{"compound": "ordered Zr0.5Ti0.5O2 (100) surface", "space_group": "I-4m2, #119", "system": "7.8 Å thin film", "method": "DFT-PBE", "remark": "doubtful: it includes the strain energy of another functional's geometry", "surface energy [J/m²]": 0.62}
{"compound": "γ-lithium metaborate (110) surface", "system": "7.4 Å thin film", "method": "PET-OMAD-S+D3(BJ) (machine-learned potential)", "surface energy [J/m²]": 1.29}
{"compound": "ordered Zr0.2Ti0.8N (001) surface", "space_group": "I4/m, #87", "system": "6.4 Å thin film", "method": "DFT-PBEsol", "surface energy [J/m²]": 1.44}
{"compound": "Li2AgCd (110) surface", "space_group": "F-43m, #216", "system": "4.6 Å thin film", "method": "SevenNet-0 (machine-learned potential)", "surface energy [J/m²]": 0.60}
{"compound": "vanadium pentoxide (010) surface", "space_group": "Pmmn, #59", "system": "11.6 Å thin film", "method": "PET-OMAD-S (machine-learned potential)", "surface energy [J/m²]": 0.67}
{"compound": "stishovite (silica)", "system": "(100) slab, 16.9 Å thin film", "method": "DFT-PBE", "surface energy [J/m²]": 0.98, "measured": "SiO2 (amorphous): mean surface energy 0.26 J/m² (296 K, total surface energy, anhydrous, heat of solution)"}
{"compound": "TiMoN (100) surface", "space_group": "Imma, #74", "system": "4.1 Å thin film", "method": "MACE-MPA-0 (machine-learned potential)", "surface energy [J/m²]": 2.09}
{"compound": "Y2Ni2BiSb (11-20) surface", "space_group": "R3m, #160", "system": "6.7 Å thin film", "method": "DFT (LDA)", "remark": "doubtful: it includes the strain energy of another functional's geometry", "surface energy [J/m²]": 1.59}
{"compound": "Al2NP", "space_group": "R-3m", "system": "(11-20) surface, 6.3 Å film", "method": "DFT (LDA)", "remark": "doubtful: it includes the strain energy of another functional's geometry", "surface energy [J/m²]": 0.61}
{"compound": "Be3Mn (111) surface", "space_group": "Pm-3m, #221", "system": "11.2 Å thin film", "method": "DFT-PBEsol", "surface energy [J/m²]": 2.78}
{"compound": "thallium metavanadate (010) surface", "space_group": "Pbcm, #57", "system": "5.5 Å thin film", "method": "PET-OMAD-S (machine-learned potential)", "surface energy [J/m²]": 0.21}
{"compound": "IrAl3", "space_group": "Pm-3m", "system": "(111) surface, 8.9 Å film", "method": "DFT-r2SCAN", "remark": "doubtful: it includes the strain energy of another functional's geometry", "surface energy [J/m²]": 1.02}
{"compound": "rock-salt potassium chloride (001) surface", "space_group": "Fm-3m, #225", "system": "9.4 Å thin film", "method": "DFT (LDA)", "surface energy [J/m²]": 0.19, "measured": "surface energy 0.11 J/m² ((001) face, extrapolated to 0 K, cleavage or contact angle)"}
{"compound": "CeTiS2 (11-20) surface", "space_group": "R-3m, #166", "system": "5.6 Å thin film", "method": "MACE-MPA-0 (machine-learned potential)", "surface energy [J/m²]": 0.73}
{"compound": "Fe2Co (010) surface", "space_group": "Fmmm, #69", "system": "9.9 Å thin film", "method": "DFT-r2SCAN", "remark": "doubtful: it includes the strain energy of another functional's geometry", "surface energy [J/m²]": 2.58}
{"compound": "zinc-blende indium phosphide (110) surface", "system": "12.5 Å thin film", "method": "DFT-PBEsol", "surface energy [J/m²]": 0.70, "measured": "surface energy 0.86 J/m² (single crystal, (110) face, indentation bend fracture)"}